Computed values

According to GGA-PBE, CoIr (space group P4/nmm) (P4/nmm order with 50% unlike pairs) has a density of 16.38 g/cm3, an average distance from each atom to its closest neighbor of 2.569 Å, a lattice parameter a of 2.665 Å and a unit-cell edge length c of 14.34 Å.
At the GGA-PBEsol level, the copper nickel oxide CuNi₂O₄ (space group Fd3̄m) shows a density of 6.178 g/cm3, an average distance from each atom to its closest neighbor of 1.920 Å, a lattice parameter a of 8.076 Å and a Ni-site bond length averaged over the 6 nearest neighbours of 1.918 Å.
At the GGA-PBEsol level, Hf₃Si₃N₈ (space group R3) shows a density of 7.569 g/cm3, an average distance from each atom to its closest neighbor of 1.803 Å, a lattice parameter a of 9.133 Å, a unit-cell edge length c of 6.667 Å and a Si-site bond length averaged over the 4 nearest neighbours of 1.771 Å.
According to GGA-PBEsol, HfTa3CN3 (space group Amm2) has a density of 14.82 g/cm3, an average distance from each atom to its closest neighbor of 2.185 Å, a lattice parameter a of 3.124 Å, a cell parameter along the b axis of 6.257 Å, a unit-cell edge length c of 8.887 Å and a Ta-site bond length averaged over the 6 nearest neighbours of 2.213 Å.
At the GGA-PBEsol level, VGa₂ intermetallic (space group P6₂22) shows a density of 7.224 g/cm3, an average distance from each atom to its closest neighbor of 2.561 Å, a lattice parameter a of 4.819 Å, a unit-cell edge length c of 6.529 Å and a Ga-site bond length averaged over the 10 nearest neighbours of 2.709 Å.
At the GGA-PBE level, Bi₂BAlO₆ (space group P4/mmm) shows a density of 9.000 g/cm3, an average distance from each atom to its closest neighbor of 1.914 Å, a lattice parameter a of 3.824 Å, a unit-cell edge length c of 6.962 Å and a B-site bond length averaged over the 6 nearest neighbours of 1.781 Å.
According to GGA-PBEsol, PbSnHfNbO₆ (space group F4̄3m) has a density of 8.562 g/cm3, an average distance from each atom to its closest neighbor of 2.182 Å, a lattice parameter a of 8.133 Å and a Nb-site bond length averaged over the 6 nearest neighbours of 2.001 Å.
At the GGA-PBE level, hcp Cu (space group P63/mmc) shows a density of 8.722 g/cm3, an average distance from each atom to its closest neighbor of 2.576 Å, a lattice parameter a of 2.577 Å, a unit-cell edge length c of 4.206 Å and a Cu-site bond length averaged over the 12 nearest neighbours of 2.577 Å. Experimentally, Cu (Fm-3m) has a density of 8.92 g/cm³ (annealed).